{"compound": "monoclinic Ga₂O₃", "system": "Se substituting for O (Se_O), on the O site with 4 Ga neighbours at a mean 2.01 Å, net spin 0 μB at charge +4 and 1 μB at charge +3, in a metastable form at charge +3", "method": "HISS", "remark": "it has rearranged away from the named sites; one charge is never the lowest (negative U); an unsure charge correction; the host also self-traps holes; such barriers missed their lab check, and real ones can be far lower", "classical hole-capture energy barrier from the crossing of the configuration-coordinate curves, initial charge +3 [eV]": 0.09}
{"compound": "baddeleyite (O₂Zr)", "system": "C substituting for O (C_O), on the O site with 4 Zr neighbours at a mean 2.21 Å, net spin 1 μB at charge -1 and 0 μB at charge -2", "method": "HISS", "remark": "one charge is never the lowest (negative U); such barriers missed their lab check, and real ones can be far lower", "classical electron trapping barrier from configuration-coordinate potential energy curves, defect charge -1 before capture [eV]": 0.70, "Eb (Marcus), electron capture, q = -1 [eV]": 0.67}
{"compound": "4H-CSi", "space_group": "P6₃mc", "system": "vacancy-Si pair (V_C–Si_C), on the hexagonal site of C and the quasi-cubic site of C, net spin 1 μB at charge +1 and 0 μB at charge 0, in a metastable form at charge +1", "method": "HISS", "remark": "from an extrapolated curve; such barriers missed their lab check, and real ones can be far lower", "classical hole-capture energy barrier from the crossing of the configuration-coordinate curves, initial charge 0 [eV]": 0.41}
{"compound": "zinc-blende AsGa", "system": "vacancy-Be pair (V_As–Be_Ga), net spin 0 μB at charge 0 and 1 μB at charge -1, in a metastable form at charge 0", "method": "DFT-r2SCAN", "remark": "one charge is never the lowest (negative U); one vibration describes it poorly; such barriers missed their lab check, and real ones can be far lower", "classical electron trapping barrier from configuration-coordinate potential energy curves, defect charge 0 before capture [eV]": 0.06, "Eb (Marcus), electron capture, q = 0 [eV]": 0.05}
{"compound": "rhombohedral perovskite AlLaO₃", "system": "N substituting for O (N_O), net spin 0 μB at charge +3 and 1 μB at charge +2, in a metastable form at charge +2", "method": "DFT-r2SCAN", "remark": "it has rearranged away from the named sites; one charge is never the lowest (negative U); one vibration describes it poorly; from an extrapolated curve; such barriers missed their lab check, and real ones can be far lower", "classical electron trapping barrier from configuration-coordinate potential energy curves, defect charge +3 before capture [eV]": 0.01}
{"compound": "diamond-cubic Ge", "space_group": "Fd3̄m", "system": "substitutional Tc atom (Tc_Ge), net spin 1 μB at charge 0 and 0 μB at charge -1", "method": "HISS", "remark": "from an extrapolated curve; such barriers missed their lab check, and real ones can be far lower", "classical hole-capture energy barrier from the crossing of the configuration-coordinate curves, initial charge -1 [eV]": 0.32}
{"compound": "zinc-blende InP", "space_group": "F-43m", "system": "Sb on In's site, net spin 1 μB at charge +1 and 0 μB at charge 0", "method": "DD-r²SCAN", "remark": "such barriers missed their lab check, and real ones can be far lower", "classical electron trapping barrier from configuration-coordinate potential energy curves, defect charge +1 before capture [eV]": 0.02, "Eb (Marcus), electron capture, q = +1 [eV]": 0.01, "classical hole-capture energy barrier from the crossing of the configuration-coordinate curves, initial charge 0 [eV]": 1.69, "Marcus activation energy for hole capture by the defect in charge state 0 [eV]": 1.30}
{"compound": "sapphire (Al₂O₃)", "system": "Te substituting for O (Te_O), net spin 0 μB at charge +2 and 1 μB at charge +1", "method": "DFT-r2SCAN", "remark": "such barriers missed their lab check, and real ones can be far lower", "classical electron trapping barrier from configuration-coordinate potential energy curves, defect charge +2 before capture [eV]": 1.28, "Eb (Marcus), electron capture, q = +2 [eV]": 1.21, "classical hole-capture energy barrier from the crossing of the configuration-coordinate curves, initial charge +1 [eV]": 0.31, "Marcus activation energy for hole capture by the defect in charge state +1 [eV]": 0.16}
{"compound": "baddeleyite-type HfO₂", "system": "Si-C pair (Si_Hf–C_O), on the O site with 4 Hf neighbours at a mean 2.20 Å, net spin 1 μB at charge +1 and 0 μB at charge 0", "method": "DFT-HSE06", "remark": "it has rearranged away from the named sites; one charge is never the lowest (negative U); such barriers missed their lab check, and real ones can be far lower", "classical electron trapping barrier from configuration-coordinate potential energy curves, defect charge +1 before capture [eV]": 0.26, "Eb (Marcus), electron capture, q = +1 [eV]": 0.20}
{"compound": "ordered Hf₀.₅Zr₀.₅O₂", "space_group": "Pc", "system": "C substituting for O (C_O), on the O site with 2 Hf + 2 Zr neighbours at a mean 2.19 Å, net spin 0 μB at charge +2 and 1 μB at charge +1, in a metastable form at charge +1", "method": "DFT-HSE06", "remark": "it has rearranged away from the named sites; one charge is never the lowest (negative U); from an extrapolated curve; such barriers missed their lab check, and real ones can be far lower", "classical electron trapping barrier from configuration-coordinate potential energy curves, defect charge +2 before capture [eV]": 0.02}
{"compound": "Si2N2O", "space_group": "Cmc21", "system": "Ge on Si's site, net spin 1 μB at charge -1 and 0 μB at charge -2", "method": "DD-r²SCAN", "remark": "one charge is never the lowest (negative U); it has rearranged away from the named sites; the same atoms are lower as another defect; one vibration describes it poorly; such barriers missed their lab check, and real ones can be far lower", "classical electron trapping barrier from configuration-coordinate potential energy curves, defect charge -1 before capture [eV]": 0.01, "Eb (Marcus), electron capture, q = -1 [eV]": 0.00, "Marcus activation energy for hole capture by the defect in charge state -2 [eV]": 1.48}
{"compound": "wurtzite ZnO", "space_group": "P63mc", "system": "vacancy of Zn next to interstitial H, net spin 1 μB at charge 0 and 0 μB at charge -1", "method": "DFT-HSE06", "remark": "such barriers missed their lab check, and real ones can be far lower", "classical electron trapping barrier from configuration-coordinate potential energy curves, defect charge 0 before capture [eV]": 0.23}
{"compound": "wurtzite GaN", "space_group": "P6₃mc", "system": "Sc-P pair (Sc_Ga–P_N), net spin 1 μB at charge +1 and 0 μB at charge 0", "method": "DFT-HSE06", "remark": "the pair isn't bound at some charges; such barriers missed their lab check, and real ones can be far lower", "classical electron trapping barrier from configuration-coordinate potential energy curves, defect charge +1 before capture [eV]": 2.15}
{"compound": "zinc-blende ZnSe", "space_group": "F-43m", "system": "vacancy of Zn, net spin 1 μB at charge -1 and 0 μB at charge -2", "method": "DFT-r2SCAN", "remark": "from an extrapolated curve; such barriers missed their lab check, and real ones can be far lower", "classical electron trapping barrier from configuration-coordinate potential energy curves, defect charge -1 before capture [eV]": 1.61, "classical hole-capture energy barrier from the crossing of the configuration-coordinate curves, initial charge -2 [eV]": 0.41}
{"compound": "hafnon (HfO₄Si)", "system": "La substituting for Hf (La_Hf), net spin 1 μB at charge 0 and 0 μB at charge -1", "method": "DD-r²SCAN", "remark": "the carrier changes its orbital on the way; from an extrapolated curve; such barriers missed their lab check, and real ones can be far lower", "classical hole-capture energy barrier from the crossing of the configuration-coordinate curves, initial charge -1 [eV]": 0.01}
{"compound": "wurtzite AlN", "space_group": "P63mc", "system": "Al on N's site, net spin 0 μB at charge +4 and 1 μB at charge +3", "method": "DFT-r2SCAN", "remark": "the same atoms are lower as another defect; one charge is never the lowest (negative U); an unsure charge correction; one vibration describes it poorly; from an extrapolated curve; such barriers missed their lab check, and real ones can be far lower", "classical electron trapping barrier from configuration-coordinate potential energy curves, defect charge +4 before capture [eV]": 2.35}
{"compound": "anatase O₂Ti", "space_group": "I4₁/amd", "system": "Co substituting for Ti (Co_Ti), net spin 4 μB at charge -1 and 3 μB at charge -2", "method": "DD-r²SCAN", "remark": "the host also self-traps holes; from an extrapolated curve; such barriers missed their lab check, and real ones can be far lower", "classical hole-capture energy barrier from the crossing of the configuration-coordinate curves, initial charge -2 [eV]": 0.77}
{"compound": "hexagonal La2O3", "space_group": "P-3m1", "system": "Ge on La's site, net spin 1 μB at charge 0 and 0 μB at charge -1, in a metastable form at charge -1", "method": "DD-r²SCAN", "remark": "one charge is never the lowest (negative U); one vibration describes it poorly; such barriers missed their lab check, and real ones can be far lower", "classical electron trapping barrier from configuration-coordinate potential energy curves, defect charge 0 before capture [eV]": 0.18, "Eb (Marcus), electron capture, q = 0 [eV]": 0.08}
{"compound": "beta-N₄Si₃", "system": "vacancy-Hf pair (V_N–Hf_Si), on the N site with 3 Si neighbours at a mean 1.73 Å, net spin 1 μB at charge +2 and 0 μB at charge +1", "method": "DFT-HSE06", "remark": "one charge is never the lowest (negative U); one vibration describes it poorly; such barriers missed their lab check, and real ones can be far lower", "classical hole-capture energy barrier from the crossing of the configuration-coordinate curves, initial charge +1 [eV]": 0.35}
{"compound": "InGaZnO4", "space_group": "P2/m", "system": "Ga on Zn's site next to a vacancy of In, with its cations ordered, on the In site with 6 O neighbours at a mean 2.19 Å, net spin 2 μB at charge +2 and 1 μB at charge +1", "method": "HISS", "remark": "the same atoms are lower as another defect; such barriers missed their lab check, and real ones can be far lower", "classical electron trapping barrier from configuration-coordinate potential energy curves, defect charge +2 before capture [eV]": 0.42, "Eb (Marcus), electron capture, q = +2 [eV]": 0.46, "classical hole-capture energy barrier from the crossing of the configuration-coordinate curves, initial charge +1 [eV]": 0.00, "Marcus activation energy for hole capture by the defect in charge state +1 [eV]": 0.00}
{"compound": "sphalerite TeZn", "system": "H at an interstitial site (Hᵢ), net spin 0 μB at charge +1 and 1 μB at charge 0", "method": "DFT-r2SCAN", "remark": "one charge is never the lowest (negative U); such barriers missed their lab check, and real ones can be far lower", "classical electron trapping barrier from configuration-coordinate potential energy curves, defect charge +1 before capture [eV]": 0.00, "Eb (Marcus), electron capture, q = +1 [eV]": 0.00, "classical hole-capture energy barrier from the crossing of the configuration-coordinate curves, initial charge 0 [eV]": 0.37, "Marcus activation energy for hole capture by the defect in charge state 0 [eV]": 0.14}
{"compound": "cubic O₃Sc₂", "system": "H at an interstitial site (Hᵢ), net spin 1 μB at charge 0 and 0 μB at charge -1", "method": "DFT-HSE06", "remark": "one charge is never the lowest (negative U); from an extrapolated curve; such barriers missed their lab check, and real ones can be far lower", "classical hole-capture energy barrier from the crossing of the configuration-coordinate curves, initial charge -1 [eV]": 0.12}
{"compound": "diamond cubic Si", "space_group": "Fd3̄m", "system": "In-In pair (In_Si–In_Si), net spin 0 μB at charge 0 and 1 μB at charge -1", "method": "HISS", "remark": "such barriers missed their lab check, and real ones can be far lower", "classical electron trapping barrier from configuration-coordinate potential energy curves, defect charge 0 before capture [eV]": 0.07, "Eb (Marcus), electron capture, q = 0 [eV]": 0.08, "Marcus activation energy for hole capture by the defect in charge state -1 [eV]": 0.60}
{"compound": "cubic AsB", "space_group": "F4̄3m", "system": "Bi substituting for B (Bi_B), net spin 0 μB at charge +2 and 1 μB at charge +1", "method": "DFT-r2SCAN", "remark": "such barriers missed their lab check, and real ones can be far lower", "classical hole-capture energy barrier from the crossing of the configuration-coordinate curves, initial charge +1 [eV]": 0.11, "Marcus activation energy for hole capture by the defect in charge state +1 [eV]": 0.11}
{"compound": "alpha-quartz O₂Si", "space_group": "P3₂21", "system": "F-Hf pair (Fᵢ–Hf_Si), net spin 0 μB at charge +1 and 1 μB at charge 0, in a metastable form at charge 0", "method": "HISS", "remark": "it has rearranged away from the named sites; the same atoms are lower as another defect; a lower electronic state was found; the carrier changes its orbital on the way; one vibration describes it poorly; such barriers missed their lab check, and real ones can be far lower", "classical hole-capture energy barrier from the crossing of the configuration-coordinate curves, initial charge 0 [eV]": 1.14}
{"compound": "rock-salt MgO", "system": "vanadium substituting for Mg, net spin 2 μB at charge +1 and 3 μB at charge 0", "method": "DFT-HSE06", "remark": "such barriers missed their lab check, and real ones can be far lower", "classical electron trapping barrier from configuration-coordinate potential energy curves, defect charge +1 before capture [eV]": 0.46, "Eb (Marcus), electron capture, q = +1 [eV]": 0.47, "classical hole-capture energy barrier from the crossing of the configuration-coordinate curves, initial charge 0 [eV]": 1.27, "Marcus activation energy for hole capture by the defect in charge state 0 [eV]": 1.15}
{"compound": "bixbyite In2O3", "space_group": "Ia-3", "system": "Zn on In's site, on the In site with 6 O neighbours at a mean 2.19 Å, net spin 2 μB at charge +1 and 1 μB at charge 0", "method": "HISS", "remark": "the same atoms are lower as another defect; the carrier changes its orbital on the way; from an extrapolated curve; such barriers missed their lab check, and real ones can be far lower", "classical electron trapping barrier from configuration-coordinate potential energy curves, defect charge +1 before capture [eV]": 0.28}
{"compound": "sphalerite (SZn)", "system": "vanadium substituting for Zn, net spin 2 μB at charge +1 and 3 μB at charge 0", "method": "HISS", "remark": "from an extrapolated curve; such barriers missed their lab check, and real ones can be far lower", "classical electron trapping barrier from configuration-coordinate potential energy curves, defect charge +1 before capture [eV]": 1.21}
{"compound": "c-BN", "system": "B antisite on the N site (B_N), net spin 2 μB at charge 0 and 1 μB at charge -1", "method": "DD-r²SCAN", "remark": "the spin is unsure; from an extrapolated curve; such barriers missed their lab check, and real ones can be far lower", "classical electron trapping barrier from configuration-coordinate potential energy curves, defect charge 0 before capture [eV]": 2.26, "classical hole-capture energy barrier from the crossing of the configuration-coordinate curves, initial charge -1 [eV]": 1.75}
{"compound": "3C-GaP", "system": "P vacancy (V_P), net spin 1 μB at charge +2 and 0 μB at charge +1", "method": "HISS", "remark": "one charge is never the lowest (negative U); such barriers missed their lab check, and real ones can be far lower", "classical hole-capture energy barrier from the crossing of the configuration-coordinate curves, initial charge +1 [eV]": 0.03, "Marcus activation energy for hole capture by the defect in charge state +1 [eV]": 0.02}
{"compound": "zinc-blende AlAs", "system": "Al antisite on the As site (Al_As), net spin 0 μB at charge +4 and 1 μB at charge +3", "method": "DD-r²SCAN", "remark": "one charge is never the lowest (negative U); from an extrapolated curve; such barriers missed their lab check, and real ones can be far lower", "classical electron trapping barrier from configuration-coordinate potential energy curves, defect charge +4 before capture [eV]": 1.86}